Computed values

Cu1 Ga1 Zr1 [P63mc] was studied in PBE, where its mass per unit volume equals 7.38 g cm⁻³, its energy relative to competing phases equals -41 meV/atom, its cohesive energy Ec equals 4.59 eV atom⁻¹ and its electronic density of states at the Fermi level N(EF) equals 0.28 per eV per atom.
Cl6 Gd1 K2 Na1 [I4/m] was studied in r2SCAN+rVV10, where its mass per unit volume equals 2.77 g cm⁻³, its energy relative to competing phases equals 43 meV/atom and its cohesive energy Ec equals 3.95 eV atom⁻¹.
B2 Mg3 N4 [P2/c] was studied in r2SCAN, where its mass per unit volume equals 1.93 g cm⁻³, its energy relative to competing phases equals 40 meV/atom and its cohesive energy Ec equals 5.16 eV atom⁻¹.
Heusler Mn2VAl [Fm-3m] was studied in PBEsol, where its mass per unit volume equals 6.59 g cm⁻³ and its electronic density of states at the Fermi level N(EF) equals 0.72 per eV per atom.
Within r2SCAN+U+rVV10, CsMnF4 [P4/mbm] is found to have a mass per unit volume of 4.55 g cm⁻³ and an energy relative to competing phases of 16 meV/atom.
Within PBE, orthorhombic ReO2 is found to have a mass per unit volume of 11.39 g cm⁻³, an energy relative to competing phases of 24 meV/atom, a cohesive energy Ec of 6.16 eV atom⁻¹ and an electronic density of states at the Fermi level N(EF) of 0.32 per eV per atom. Experimentally, it has a density of 11.61 g/cm³ (orthorhombic, from unit cell, X-ray).
Hg7 Mn1 O2 [C2/m] was studied in r2SCAN, where its mass per unit volume equals 12.08 g cm⁻³, its cohesive energy Ec equals 1.78 eV atom⁻¹ and its electronic density of states at the Fermi level N(EF) equals 0.30 per eV per atom.
Within PBE, Th3P4-type U3As4 [I-43d] is found to have a mass per unit volume of 10.97 g cm⁻³, an energy relative to competing phases of -64 meV/atom, a cohesive energy Ec of 5.15 eV atom⁻¹ and an electronic density of states at the Fermi level N(EF) of 1.30 per eV per atom.
Ti4WSi3 [I4/mcm] was studied in r2SCAN, where its mass per unit volume equals 6.31 g cm⁻³, its energy relative to competing phases equals 14 meV/atom, its cohesive energy Ec equals 5.81 eV atom⁻¹ and its electronic density of states at the Fermi level N(EF) equals 0.65 per eV per atom.
Within r2SCAN, Pt1 W3 [P63/mmc] is found to have a mass per unit volume of 19.71 g cm⁻³, a cohesive energy Ec of 7.31 eV atom⁻¹ and an electronic density of states at the Fermi level N(EF) of 1.15 per eV per atom.
Within PBE, Be2 Rh2 Th1 [I4/mmm] is found to have a mass per unit volume of 9.81 g cm⁻³, an energy relative to competing phases of -5 meV/atom, a cohesive energy Ec of 5.72 eV atom⁻¹ and an electronic density of states at the Fermi level N(EF) of 0.41 per eV per atom.
La5 S8 Tl1 [I-4] was studied in r2SCAN, where its mass per unit volume equals 5.56 g cm⁻³, its energy relative to competing phases equals 10 meV/atom and its cohesive energy Ec equals 5.53 eV atom⁻¹. When La5 S8 Tl1 (Th3P4 type, I-43d) is measured, the density is 5.63 g/cm³ (X-ray density).